Br₆Ga₂Zr (P2₁/c)
functional: r²SCAN+rVV10
enthalpy of formation: -1.13 eV/atom

Co₄MgZn (F-43m)
functional: r²SCAN
enthalpy of formation: 0.07 eV/atom

CuFe₂KO₄ (C2/m)
functional: r²SCAN
enthalpy of formation: -1.49 eV/atom

O₂Si (Fdd2)
functional: r²SCAN0
enthalpy of formation: -3.09 eV/atom
lab value: O2Si (tridymite): formation enthalpy -217.1 kcal/mol

CsPO2F2 (Pnma)
functional: r²SCAN0
enthalpy of formation: -2.78 eV/atom

Ag₉Sr₂Zn₈ (R-3m)
functional: r²SCAN
enthalpy of formation: -0.13 eV/atom

H₃ISr₂ (P-3m1)
functional: r²SCAN
enthalpy of formation: -1.01 eV/atom

ZrOS (P213), no spin
functional: r²SCAN+rVV10
enthalpy of formation: -2.84 eV/atom

Ag₄TmZn (Cmc2₁)
functional: GGA-PBEsol
enthalpy of formation: -0.25 eV/atom

Ge₂InLi₃Zn (R3m)
functional: r²SCAN+rVV10
enthalpy of formation: -0.34 eV/atom

LiAg2VO4 (I-42m)
functional: r²SCAN
enthalpy of formation: -1.66 eV/atom

Cl₂F₂HgRb₂ (I4/mmm)
functional: r²SCAN
enthalpy of formation: -2.06 eV/atom

Cl₄MgNa₂ (Pbam)
functional: GGA-PBE
enthalpy of formation: -1.86 eV/atom

BCr₅S₈ (F-43m)
functional: r²SCAN
enthalpy of formation: -0.83 eV/atom

Cr₃Li₂O₆ (C2/m)
functional: r²SCAN
enthalpy of formation: -2.33 eV/atom

MgBe2Sb2 (P-3m1)
functional: r²SCAN
enthalpy of formation: -0.04 eV/atom

Co₈Fe₄Ti₃ (Pm-3m)
functional: r²SCAN
enthalpy of formation: -0.10 eV/atom

Cr₃HfMgN₅ (P2₁/m)
functional: r²SCAN
enthalpy of formation: -1.18 eV/atom

ZnZrTa2O8 (P2)
functional: r²SCAN
enthalpy of formation: -3.02 eV/atom

La₇Se₈ (Fm-3m)
functional: r²SCAN
enthalpy of formation: -2.27 eV/atom

Be₂C₂W (P6₃/mmc)
functional: r²SCAN+rVV10
enthalpy of formation: -0.25 eV/atom

AsIrPa₂ (R-3m)
functional: r²SCAN
enthalpy of formation: -0.99 eV/atom

KO₆OsSrTi (F-43m)
functional: r²SCAN+rVV10
enthalpy of formation: -2.52 eV/atom

F₂I₂Ti (Immm)
functional: r²SCAN+D4
enthalpy of formation: -2.26 eV/atom